aqueous cleavage of the Sn-O bond of Sn(CH3)(OH)2-OSn(OH)2CH3 (a cluster model of a tin-oxo resist) by acid hydrolysis with H3O⁺, 3 further explicit waters, etchant at 1 mol/L, hydrolysis by ωB97M-V/SMD//B3LYP-D4 (remark: this method missed its lab check; includes the metal's uptake of water; the metal may hold too few waters; forms with a further bridge, which can be much lower, were left out) → electronic complexation energy (reactant complex minus separated reactants) -103.0 kJ mol⁻¹, ΔE_elec of the product complex vs. separated reactants -94.0 kJ mol⁻¹
hexagonal MoP, (10-10) top surface, current in that plane and perpendicular to [0001], single crystal with fully diffuse surfaces by r²SCAN + a Boltzmann size-effect model (remark: not checked against measurements; its bulk resistivity comes from a calculation that missed its lab check) → 295 K resistivity of a square nanowire, 5 nm × 5 nm cross-section 35.8 μΩ·cm, 295 K resistivity of a square nanowire, 10 nm × 10 nm cross-section 24.0 μΩ·cm, 295 K resistivity of a square nanowire, 20 nm × 20 nm cross-section 18.0 μΩ·cm
bond scission of adsorbed HN(CH3)2 that gives CH3NHCH2* and H* on cobalt (0001) by r²SCAN+rVV10//rev-vdW-DF2 (remark: not checked against measurements) → ΔE_rxn (species adsorbed separately) -0.04 eV
reaction Ni(iPr-amd)2* → Ni(iPr-amd)* + iPr-amd* on Al/Ni-terminated NiAl(110), iPr-amd: N,N'-diisopropylacetamidinate by RPBE//rev-vdW-DF2 (remark: the barrier may be far too high, as the path may not begin at the reactant's lowest pose; only an estimate, as no saddle converged; the reactant is unbound in this method, so this means little) → intrinsic activation energy of the surface step, from the adsorbed reactant 1.23 eV
gas-phase reaction Hf(NMe2)3(O2CH) → HfH(NMe2)3 + CO2 by ωB97M(2)//PBE0-D3(BJ) (remark: not checked against measurements) → enthalpy of activation, ΔH‡, at T = 298 K for one step 180.9 kJ mol⁻¹
bare WC(0001), ending in W, surface C atom (bonded to 6 W; 1.4 Å below the surface's top heavy atom; one of 12 alike) by PBEsol ΔSCF on r²SCAN+rVV10 geometries (remark: its lab check passed, but had no case like this; the slab is probably too thin, so it may be 0.4 eV off) → Fermi-referenced C 1s XPS binding energy calibrated to a single measured peak 283.67 eV, carbon 1s core-electron binding energy shift (ΔCEBE) from the same level in the substrate 0.66 eV
RuAl(110) (clean surface), surface Al atom (bonded to 6 Ru and 2 Al, and to Mo of the adsorbate; 0.3 Å below the adsorbate-free surface's top heavy atom) beside intact adsorbed MoCl5, coverage 1.00 per nm² by r²SCAN ΔSCF on r²SCAN+rVV10 geometries (remark: its lab check passed, but had no case like this; at best metastable, as a reacted form is lower) → aluminum 2p3/2 core-electron binding energy shift (ΔCEBE) from the same level in the substrate -0.20 eV, ΔBE_initial(Al 2p3/2) vs. substrate peak -0.07 eV, final-state term of ΔE_B(Al 2p3/2) relative to the substrate peak -0.13 eV
asymmetric 33.6° grain boundary (-2 -13 5)/(-3 -3 2) (Σ33) in fcc Au by RPBE (remark: not checked against measurements) → γ_GB 0.37 J m-2
aqueous [Au(C2H3N3)(H2O)3]³⁺, square planar, singlet, ligand bound by 1 ring N, protonated at ring N; ligand, in any protonation state: 1,2,4-triazole by ωB97M-V/SMD//B3LYP-D4 with 12 explicit outer waters → summed IAO partial charge of the outer waters 0.91 e
amorphous Al2O3 with OH (rearranged, 7.2 HCl adsorbed per nm²), removal of one surface atom as AlCl3(g), 1.11 nm² cell by HSE06//r²SCAN+rVV10 (remark: not checked against measurements; a rebuilt layer, which a real surface needn't reach; an upper bound; one patch of a glass that a learned potential made) → ΔE_rem (minimum over sites found, any ligands supplied by the surface) 1.72 eV
an intermediate of the gas-phase ligand exchange BBr3 + AlH3 → BHBr2 + AlH2Br, singlet, with both the old and the new bonds by ωB97X-D3(BJ) → length of the B–Br bond that is cleaved in the reaction 2.16 Å, B–Br Mayer BO (bond cleaved in the reaction) 0.69, length of the Al–H bond that is cleaved in the reaction 1.79 Å, Al–H Mayer BO (bond cleaved in the reaction) 0.35, B-H internuclear distance for the bond formed in going from reactants to products 1.26 Å, B–H Mayer BO (bond made in the reaction) 0.60
adsorbed methanol on the bare (111) surface of iridium, coverage 0.98 per nm², intact by r²SCAN+rVV10 → E_def(surface) 0.03 eV, distortion energy of the adsorbate, E_dist,ads 0.02 eV, interaction energy of adsorbate and substrate frozen in their adsorbed geometries -0.90 eV, nonlocal dispersion contribution to the adsorption energy -0.27 eV, ΔZPE_ads 0.06 eV, highest harmonic ν̃ of the adsorbate 3669 1/cm
Mo(110)-(2×1)-O (θ = 1/2, 3-fold hollow sites), C atom (in C2H5; bonded to 3 H and C) of reacted GaEt3 (split into C4H10Ga (on O) and C2H5 (on Mo)), coverage 0.89 per nm² by RPBE ΔSCF on r²SCAN+rVV10 geometries (remark: not checked against measurements; other products may be lower) → C 1s BE shift referenced to C with 3 H and one C as bonded neighbours in triethylgallium vapour, after addition of the adsorbate-free substrate's work function -1.08 eV
elementary step Al(CH3CH(CH2)CH3)2* + RhCl3* → Al(CH3CH(CH2)CH3)2Cl* + RhCl2* on RhAl(110) with mixed Al/Rh termination by rev-vdW-DF2 (remark: this method puts whole depositions too far uphill; an adsorbate has partly split) → ΔE_rxn (species adsorbed separately) -0.89 eV
the reaction CH3C(O)CHC(CH2)O* → CH3C(O)CHCCH2* + O* on Sc/Si-terminated ScSi(010) (axes c < a < b) by rev-vdW-DF2 (remark: this method missed its lab check; the program warned about an electronic state) → intrinsic activation energy of the surface step, from the adsorbed reactant 1.23 eV
interstitial O at the asymmetric 70° grain boundary (10 -6 -4 1)/(8 -6 -2 -9) in hcp Ru, site ranked 56 of 137 from the most stable by a learned potential, 0.99 solute atoms per nm² by DFT (r2SCAN) (remark: not checked against measurements) → segregation energy E_seg, referenced to the lowest-energy site in bulk Ru (negative means segregation is favorable) -1.01 eV
HfO2(-111) (monoclinic, hydroxylated, terminal OH 2.3/nm², bridging OH 2.3/nm²), band of the bend of CH bonded to two C (mixed with the C-C stretch of CH bonded to two C; the 5th highest in wavenumber of 9 such; one mode per cell) at the reacting site after the step OH* + aniline → NHPh* + H2O, 1.3 nm² cell by DFT (PBEsol) (remark: such values missed their lab check in r2SCAN+rVV10; the product may have lower forms) → harmonic frequency 1056 1/cm
a single Ir adatom on Ta(110) under 3% of biaxial compression by r²SCAN+rVV10 → nearest-neighbour distance to Ta at the preferred adsorption site 2.45 Å, height above the topmost atom of the clean surface at the most stable adsorption site 1.77 Å, Bader charge at the most stable site -1.18 e, adatom local spin magnetic moment, magnitude, by Hirshfeld analysis at the energetically most favourable site 0.00 μ_B
brookite TiO2 with 1 Mg for Ti and 1 O vacancy in 16 formula units, lowest arrangement found, stress-free by DFT-LDA (remark: the same calculation in r2SCAN+rVV10 missed its lab check; these methods wrongly put other TiO2 phases below rutile; the brookite cell's phonons weren't tested) → energy difference ΔE relative to the rutile structure -22.8 meV per formula unit
thermally driven atomic layer deposition of TiSi2 on TiSi2(111) (C54 phase, Si termination) with the TiF4 half-cycle followed by the SiH3Cl half-cycle, doses: 10 Pa for 2 s then 100 Pa for 10 s, with 5 s purges by a mean-field microkinetic model on optB88-vdW//rev-vdW-DF2 (worse than guessing on published processes) (remark: this model missed its lab check; some by-products' volatility is assumed; saturation is unsure, as dense layers rebuild the surface; no growth of TiSi2; that may be false, as this functional puts deposition too far uphill; not yet steady) → net Si loading per cycle at T = 100 °C 0.00 atoms/nm², net Ti loading per cycle at T = 100 °C 0.00 atoms/nm²
Pd at the Cu/TiN coincidence phase boundary with (111) planes facing each other and Ti-terminated TiN, most stable site, one solute atom per 0.66 nm², matched at 4:3 surface cells, rotated by 30°, TiN strained by -2.4% and -2.4% by DFT (r2SCAN) (remark: an idealized interface, with no sites tried inside the TiN) → d_min(Pd-Ti) at the Pd solute 2.43 Å, d_min(Pd-Cu) at the Pd solute 2.48 Å, Bader partial charge of the Pd impurity atom -0.74 e, Hirshfeld magnetic moment of the palladium solute 0.00 μ_B, Voronoi cell volume of the Pd solute 13.1 Å^3
oxygen vacancy (V_O) close to the interface between amorphous Al2O3 and amorphous SiO2, 2.1 Å into the amorphous Al2O3 from interface 2, at a site bonded to 3 Al by hybrid DFT (HSE06) (remark: one site in one model) → net spin polarization N↑ − N↓ in charge state 0 0.00 μ_B, d(Al–Al), shortest across the vacancy in the 0 charge state 2.63 Å
gas-phase reaction HfH4 → HfH3 + H by a collision-limit estimate on r²SCAN-D4//PBE0-D3(BJ) (remark: not checked against measurements) → log10 k_∞ (s⁻¹), upper bound, 200 °C -18.3, log10 k_∞ (s⁻¹), upper bound, 300 °C -12.1, log10 k_∞ (s⁻¹), upper bound, 400 °C -7.7
gaseous SeHPh, name: hydrido(phenyl)selenium by binary-encounter-Bethe (BEB) theory on Hartree-Fock orbitals with an ωB97M-V threshold (remark: not checked against measurements) → electron-impact TICS at 10 eV 0.566 Å², electron-impact TICS at 12 eV 1.57 Å², electron-impact TICS at 15 eV 3.47 Å², electron-impact TICS at 20 eV 7.02 Å², electron-impact TICS at 30 eV 12.1 Å², electron-impact TICS at 50 eV 16.1 Å²